Simulation summary

P-for-Ni substitution at the CSL interface of NiAl(110) and WC-type TaN(0001) (Ta-terminated), A = 1.51 nm² per solute, coincidence lattice of 13:20 surface meshes, azimuthal rotation 16.1°, TaN strained by 1.5% and -0.6%
functional: DFT-r2SCAN
remark: not checked against measurements; an idealized interface, with no sites tried inside the TaN
E_seg,min (from a substitutional site in bulk NiAl, negative if bound): -2.04 eV

silicon substituted for nickel at the coincidence-site-lattice (CSL) interface of NiAl(110) and Ru(0001), areal solute density 1/0.93 nm⁻², commensurate 8:15 surface cells, θ = 30°, ε(Ru) = -0.2%, -2.2%
functional: RPBE
remark: not checked against measurements; an idealized interface, with no sites tried inside the Ru
E_seg,min (from a substitutional site in bulk NiAl, negative if bound): -1.85 eV

chlorine atom replacing nickel at the Σ3 [1-10](111) symmetric tilt grain boundary in NiAl of CsCl type, 0.57 nm² per solute atom
functional: DFT-r2SCAN
remark: not checked against measurements
E_seg,min (from a substitutional site in bulk NiAl, negative if bound): -1.70 eV

Ni-site P at the commensurate NiAl(110)/3C-SiC(111) heterointerface, Si-terminated on the SiC side, A = 1.16 nm² per solute, coincidence lattice of 10:14 surface meshes, azimuthal rotation 10.9°, SiC strained by 1.4% and -0.6%
functional: DFT-r2SCAN
remark: not checked against measurements; an idealized interface, with no sites tried inside the SiC
E_seg,min (from a substitutional site in bulk NiAl, negative if bound): -1.48 eV

Cl substituting for Ni at the coincidence interface of NiAl(110) with bcc Ta(110), substituting on the most open Ni site, one solute atom per 0.70 nm², matched at 2:3 surface cells, rotated by 0°, Ta strained by 0.1% and 0.1%
functional: DFT-r2SCAN
remark: not checked against measurements; an idealized interface, with no sites tried inside the Ta; the solute relaxes over 1 Å off that site
impurity segregation energy with respect to a substitutional lattice site in bulk NiAl (negative if bound): -1.71 eV

Cu-for-Ni substitution at the coincidence-site-lattice interface of NiAl(110) with O-terminated α-quartz SiO2(0001), A = 1.74 nm² per solute, coincidence lattice of 15:8 surface meshes, azimuthal rotation 30°, SiO2 strained by 2.9% and 0.8%
functional: DFT-r2SCAN
remark: not checked against measurements; an idealized interface, with no sites tried inside the SiO2; the partner has distorted
E_seg,min (from a substitutional site in bulk NiAl, negative if bound): -1.00 eV

Ni substituting for Al at the coincidence interface of NiAl(110) with two sheets of graphene, 1 antisite per 1.04 nm² of interface, 9:20 coincidence of surface cells, twist angle 30°, in-plane strains of 0.8% and -1.2% in graphene
functional: r2SCAN+rVV10
remark: not checked against measurements; an idealized interface, with no sites tried inside the graphene
E_seg,min (from a substitutional site in bulk NiAl, negative if bound): 0.06 eV